{"compound": "orthorhombic Sr2Rh4InAs3", "space_group": "C222", "method": "r2SCAN", "near-Fermi-level density of states (DOS, window half-width ≈ 0.4 eV) [states/eV per atom]": 0.568}
{"compound": "rhombohedral Ca2RhPt3", "space_group": "R-3m", "method": "PBEsol", "near-Fermi-level density of states (DOS, window half-width ≈ 0.4 eV) [states/eV per atom]": 0.527}
{"compound": "rhombohedral Y8CSe3S4", "space_group": "R-3m", "system": "substitutional Lu impurity at the Y site (Lu_Y) (next to 3 S and 3 Se), 1 out of 16", "method": "rev-vdW-DF2", "near-Fermi-level density of states (DOS, window half-width ≈ 0.4 eV) [states/eV per atom]": 0.344}
{"compound": "Ta2NbWS8", "space_group": "Pmm2", "method": "r2SCAN+D3(BJ)", "near-Fermi-level density of states (DOS, window half-width ≈ 0.4 eV) [states/eV per atom]": 0.500}
{"compound": "WMo7", "space_group": "P4/mmm", "method": "HSE06", "near-Fermi-level density of states (DOS, window half-width ≈ 0.4 eV) [states/eV per atom]": 0.450}
{"compound": "tetragonal YRuRh2C", "space_group": "P4/mmm", "system": "neutral antisite Ru on the Rh sublattice (Ru_Rh), 30-atom simulation cell", "method": "MS-PBEl", "near-Fermi-level density of states (DOS, window half-width ≈ 0.4 eV) [states/eV per atom]": 0.505}
{"compound": "Sc2Ni2Se7", "space_group": "Fd-3m", "method": "vdW-DF", "near-Fermi-level density of states (DOS, window half-width ≈ 0.4 eV) [states/eV per atom]": 0.407}
{"compound": "tetragonal TaCoAl5", "space_group": "P4/mmm", "system": "neutral missing Ta atom (V_Ta), 28-atom simulation cell", "method": "PBEsol", "near-Fermi-level density of states (DOS, window half-width ≈ 0.4 eV) [states/eV per atom]": 0.402}
{"compound": "beta-Ti3Au", "space_group": "Pm-3n", "method": "r2SCAN+D3(BJ)+SOC", "near-Fermi-level density of states (DOS, window half-width ≈ 0.4 eV) [states/eV per atom]": 0.965}
{"compound": "tetragonal TaCuGa2", "space_group": "P4/mmm", "method": "vdW-DF-cx", "near-Fermi-level density of states (DOS, window half-width ≈ 0.4 eV) [states/eV per atom]": 0.239}
{"compound": "Mg3Pd", "space_group": "P63cm", "method": "MS-B86bl", "near-Fermi-level density of states (DOS, window half-width ≈ 0.4 eV) [states/eV per atom]": 0.423}
{"compound": "CaNi2Zn3", "space_group": "P6/mmm", "system": "Cu substituting for Ni, 1 in 12", "method": "HSEsol", "near-Fermi-level density of states (DOS, window half-width ≈ 0.4 eV) [states/eV per atom]": 0.362}
{"compound": "Co4NiCu", "space_group": "R3", "method": "r2SCAN", "near-Fermi-level density of states (DOS, window half-width ≈ 0.4 eV) [states/eV per atom]": 0.819, "spin polarisation of the electronic states near the Fermi level [%]": -69.50, "maximum spin magnetic moment on a single atom [μB]": 1.943}
{"compound": "Ti2Ni2GeSi", "space_group": "Pmc21", "method": "BEEF-vdW", "near-Fermi-level density of states (DOS, window half-width ≈ 0.4 eV) [states/eV per atom]": 0.560}
{"compound": "orthorhombic ordered Ni4Zn2.5Hg0.5Ge", "space_group": "Cmmm", "method": "r2SCAN", "near-Fermi-level density of states (DOS, window half-width ≈ 0.4 eV) [states/eV per atom]": 0.477}
{"compound": "monoclinic Sn4AsTe2S", "space_group": "P2/m", "method": "r2SCAN", "near-Fermi-level density of states (DOS, window half-width ≈ 0.4 eV) [states/eV per atom]": 0.354}